First-principles data

Formula  Symmetry  Case  Functional  Remark  Work function [eV]
tetragonal Sn₃RhLa(100) surface  I4mm  slab thickness = 9.5 Å  HISS+SOC  -  4.27
TiMoC  I41md  (110) surface, 6.0 Å film  HSE06  -  3.30
orthorhombic NiHfGe₂(100) surface  Pmn2₁  slab thickness = 3.9 Å  LDA  doubtful  5.05
Ir₂Ti₂Mg  -  (101) slab, thickness: approx. 11 Å, indexing: ordered cell  LDA  -  4.05
monoclinic Ga₃Co₂La₃(010) surface  C2/m  slab thickness = 6.5 Å  r²SCAN  -  3.30
tetragonal ZnAgAuPt(110) surface  P4mm  slab thickness = 6.1 Å  optB88-vdW  -  4.92
tetragonal AgAuLaGe₂(100) surface  I-4m2  slab thickness = 4.4 Å  r2SCAN+SOC  -  3.93
tetragonal Al₃Ir(100) surface  P4₂/mnm  slab thickness = 16.3 Å  v2-sregTM  -  4.57
hexagonal ZnCuLa₂Si₂(11-20) surface  P-6m2  slab thickness = 6.2 Å  r²SCAN  -  3.59
cubic Nb₄GeSe₈(001) surface  F-43m  slab thickness = 15.6 Å  HSE12  -  4.68
trigonal Ni₃Co₄Ir(11-20) surface  P3m1  slab thickness = 6.3 Å  GGA-PBEsol  -  4.64
LaPdSn  Pnma  (001) surface, 7.9 Å film  optB88-vdW  -  2.69
Ir₆TiMg₅  -  (001) slab, approximately 13 Å thick, {110} in cubic notation, with cadmium replacing the outermost magnesium  HSE06  -  4.16
tetragonal GeTe₂(110) surface  I-42d  slab thickness = 6.2 Å  LDA  -  4.80
GaAg₂SrS₄  -  (100) slab, thickness: approx. 10 Å, indexing: ordered cell  HSE06  -  6.39
orthorhombic PtRhW(010) surface  Imm2  slab thickness = 9.7 Å  BLYP  -  4.21